Simulation summary

nickel monosilicide [#62], freestanding 0.56-nm-thick (001)-oriented thin film, slab of 8 atomic planes cleaved to leave Si 0.59 Å above the underlying Ni plane on each face, conduction along [010] at 300 K by RPBE on rescaled r2SCAN geometries (remark: not checked against measurements; a slightly lower magnetic state may exist) -> ballistic conductance per width 6.56 G₀/nm, ballistic conductance per cross-sectional area 0.898 ×10¹⁵ S/m², ratio to the bulk's ballistic conductance per area 1.60, ratio to the bulk's conductivity (at the same constant relaxation time) 1.40
antipolar orthorhombic (Pbca) Hf0.5Zr0.5O2 doped with 6.25 cat.% Ce, +2% biaxial strain relative to the polar phase's (001) plane, lowest-energy orientation for this phase, one Hf15Zr15Ce2O64 SQS cell by DFT (LDA) (remark: not checked against measurements) -> energy relative to the polar Pca21 film -19.0 meV per formula unit
low-density a-InGaZnO4 model with ρ = 4.75 g·cm⁻³, Ga atom (bonded to 4 O; 3.54 Å from the defect) at an O vacancy (charge +2; the missing O was bonded to 1 In, 1 Ga and 1 Zn; nearest metals Zn at 1.7 Å, In at 2.3 Å, Ga at 2.3 Å, Ga at 3.3 Å and Zn at 3.5 Å) by DFT-r2SCAN (remark: not checked against measurements; a learned potential made the glass; without the cell's charged background, about 0.2 eV higher per unit of positive charge; with the core hole its sign may differ) -> initial-state Ga 1s binding-energy shift (relative to its element's mean in the defect-free film) 0.44 eV, initial-state Ga 1s binding-energy shift (relative to the same atom without the defect) 0.23 eV
perovskite BaTiO3 with 3 Sn for Ti in 8 formula units, one quasi-random cell, stress-free, space group Cm by DFT-PBEsol (remark: not checked against measurements) -> calculated band gap 2.65 eV
amorphous In-Ga-O with In:Ga = 1:1, O atom (bonded to 3 In at 2.09 to 2.13 Å), defect-free, melt-quenched sample 3 by r2SCAN with semicore states (remark: such values missed their lab check; a learned potential made the glass) -> quadrupole coupling C_Q of ¹⁷O 4.18 MHz
Ga2O3 (amorphous), Ga atom (neighbours O at 1.79, 1.81, 1.81 and 1.97 Å; nearest metal Ga at 2.84 Å; 2.7 Å from the defect) at interstitial H (charge 0; as unbonded H; nearest metals Ga at 2.4 Å, Ga at 2.7 Å, Ga at 2.8 Å, Ga at 2.9 Å and Ga at 3.0 Å) by HSE06 on r2SCAN geometries (remark: a learned potential made the glass; this form is never the stable one in HSE06) -> net s spin on the atom (in its PAW sphere) -0.001 electrons, net p spin on the atom (in its PAW sphere) -0.002 electrons, net d spin on the atom (in its PAW sphere) 0.000 electrons
aluminium arsenide, Er substituting for Al (Er_Al), each chemical potential set to the energy per atom of the pure element by rev-vdW-DF2 with HSE06 band edges (remark: the guest's 4f shell is frozen; not checked against measurements) -> formation energy with Fermi level in mid gap 0.17 eV, most stable charge with Fermi level in mid gap 0.00 e
hydroxylated (-111) surface of monoclinic HfO2 with 2.3 terminal and 2.3 bridging OH groups per nm², N atom (in C6H17HfN2O; bonded to 2 C and Hf, and to Hf of the surface) of the adsorbed product of the step O-Hf(NEtMe)3* + H2O → O-Hf(NEtMe)2(OH)* + HNEtMe (earlier: Hf(NEtMe)4 binds at O-H and loses NEtMe as HNEtMe), surface coverage 0.76 nm⁻² by r2SCAN on r2SCAN+rVV10 geometries (remark: the product may have lower forms) -> Bader charge of N (ground state) -1.30 e, Bader charge of N (with the core hole, counting its charge) -1.21 e, adsorbate's gain of Bader electrons with the core hole (which overstates the charge transfer) 0.22
melt-quenched W2C film of about 10 Å thickness between two fcc Rh(111) crystals, mean of 3 small samples, listed from the bottom up, close-packed rows parallel, the two leads aligned by r2SCAN + Landauer transport (remark: this method missed its lab check on sharp joins of pure metals; a learned potential made the glass; it has moments that may be an artifact) -> specific resistance 2.58 fΩ m²
reaction Al(C2H5)3(g) + SiH4(g) → Al(C2H5)2(SiH3)(g) + C2H6(g) by r2SCAN-D4//ωB97X-D3(BJ) (remark: not checked against measurements) -> reaction enthalpy at 298 K -17.0 kJ/mol
α-tin(II) oxide, W interstitial (W_i), each chemical potential set to the energy per atom of the pure element by DFT-HSE06 (remark: an unsure finite-size correction; a lower state may be missing; a hybrid suits this metal reservoir poorly; not checked against measurements) -> formation energy with Fermi level in mid gap 4.35 eV, most stable charge with Fermi level in mid gap 1 e, formation energy with Fermi level at valence band top (charge +1) 4.18 eV, formation energy with Fermi level at valence band top (charge 0) 4.46 eV
ZrCl4 on O-capped TiN(111), one full O layer on the next layer's N sites, 1.08 intact molecules per nm² by rev-vdW-DF2 (remark: not checked against measurements; an idealized termination; at best metastable, as a reacted form is lower in r2SCAN+rVV10) -> adsorption energy (negative if bound) -0.40 eV
the reaction RhF6* → RhF5* + F* on Si-terminated MnP-type RhSi(011) (axes b < a < c) by optB88-vdW//rev-vdW-DF2 (remark: the same calculation in rev-vdW-DF2 missed its lab check; it probably has a faster way to split) -> activation barrier from the adsorbed reactant 0.18 eV, energy of the transition state relative to the gas-phase reactant -6.41 eV
the gas-phase dissociative electron attachment e⁻ + CoHCl → CoH + Cl⁻ by PBE0-D3(BJ)//ωB97X-D3(BJ) (remark: not checked against measurements) -> thermochemical threshold energy at 0 K 0.51 eV
Mo(110)-(2×1)-O (θ = 1/2, 3-fold hollow sites), surface Mo atom (bonded to H, O and 10 Mo, and to S of the adsorbate; 1.1 Å below the adsorbate-free surface's top heavy atom) beside reacted H2S (split into SH (on Mo) and H (on Mo)), surface coverage 0.89 nm⁻² by RPBE ΔSCF on r2SCAN+rVV10 geometries (remark: other products may be lower) -> core-level Mo 3d5/2 binding energy (from the Fermi level, calibrated to one measured line) 228.13 eV, core-level Mo 3d5/2 binding-energy shift (relative to the substrate's own line) 0.23 eV
amorphous In-Zn-O with In:Zn = 2:1, O atom (bonded to 3 In and 1 Zn at 2.05 to 2.25 Å), defect-free, melt-quenched sample 2 by r2SCAN with semicore states (remark: such values missed their lab check; a learned potential made the glass) -> quadrupole coupling C_Q of ¹⁷O -1.48 MHz
rhombohedral InGaZnO4 (R3m) with Ge substituting for 11.1% of the Zn (1.4×10²¹ dopants per cm³), Ga/Zn layer-ordered crystal, periodic neutral dopants, pristine r2SCAN cell, no SOC by HSE06 on r2SCAN geometries (remark: not checked against measurements) -> band velocity relative to the undoped band's (corrected for the array's band folding, at the Fermi surface) 1.09, spectral weight kept by the unfolded band (at the Fermi surface) 93 %, share of the band on Ge (at the Fermi surface) 2.8 %, share of the band on the replaced atom before doping (at the Fermi surface) 1.2 %
a-Ta2O5 slab with 4.7 surface OH per nm², pyridine adsorbed, supercell area of 1.27 nm² by r2SCAN+rVV10 (remark: not checked against measurements; one patch of a glass that a learned potential made; the slab has a lower form) -> molecular adsorption energy (negative if bound) -1.45 eV
the gas-phase reaction Hf(iPr)Cl3 → HfHCl3 + propene by CCSD(T)//PBE0-D3(BJ) (remark: not checked against measurements) -> reaction enthalpy at 298 K 120.9 kJ/mol
an isolated pair of neutral P and Zn atoms, lowest electronic state found, relative to the separate atoms by scalar-relativistic CCSD(T) (remark: not checked against measurements) -> interaction energy (0.2 Å apart) 8565.9 eV, interaction energy (0.25 Å apart) 5359.6 eV, interaction energy (0.3 Å apart) 3499.8 eV, interaction energy (0.35 Å apart) 2352.7 eV, interaction energy (0.4 Å apart) 1635.8 eV, interaction energy (0.45 Å apart) 1178.9 eV
bare W(110), ordered monolayer of the alcohol C4H10O (R-OH → RO* + ½ H2, R = butyl), 3.54 molecules per nm², 1 per cell by rev-vdW-DF2 (remark: this kind of calculation missed its lab check; such changes were mostly too negative) -> change in work function on coating -2.00 eV
rutile TiO2, (110) film strained 50% of the way to the lattice of MoO2, space group Imma, the ideal rutile cell's axes a ≤ b, single domain at 0 K and fixed strain by r2SCAN+rVV10 with PBEsol's Born charges and ε∞ (remark: this method missed its lab check; undoped rutile TiO2 comes out much too soft) -> mean static permittivity 116, static permittivity normal to the film 101, static permittivity along a 95.9, static permittivity along b 95.9, static permittivity along c 157
4H-carborundum [#186], As substituting for Si (As_Si), 4H structure, k site of the Si sublattice, defect charge +1, 1e20 defects per cm³, BTE-RTA at 300 K, phonon-carrier scattering excluded by r2SCAN + T-matrix and Boltzmann transport (remark: this method missed its lab check on dopants that give free carriers; the defect's scattering is probably a little low) -> phonon frequency (below which 50% of the heat is carried) 3.3 THz, phonon mean free path (below which 50% of the heat is carried) 1100 nm
amorphous TiO2 with 4.1 OH per nm², reaction C4H9S* + H* → BuSH at a full inhibitor layer of butanethiol (bound by BuSH + OH* → C4H9S* + H2O; 2.7 per nm²), 1.46 nm² cell by transition-state theory on optB88-vdW//r2SCAN+rVV10 (remark: r2SCAN+rVV10 missed its lab check on layers' densities and losses; a higher saddle may lie on the way; one patch of a glass that a learned potential made; the loss may only thin the layer; the reference surface relaxed to a lower form) -> log10 of the net rate per site in s⁻¹, ignoring competing reactions (150 °C) 3.4, log10 of the net rate per site in s⁻¹, ignoring competing reactions (250 °C) 5.2, log10 of the net rate per site in s⁻¹, ignoring competing reactions (350 °C) 6.4, log10 of the net rate per site in s⁻¹, ignoring competing reactions (450 °C) 7.3